Calculated properties

## Ti<sub>6</sub>HgTl (space group Pm-3)
r²SCAN results
largest site-resolved magnetic moment: 0.48 μ_B
μ_0M_s: 0.00 T
abs((N_↑ − N_↓)/(N_↑ + N_↓)) at E<sub>F</sub>: 0.00 %
energy advantage of parallel spin alignment over the best alternative arrangement: -7 meV per magnetic atom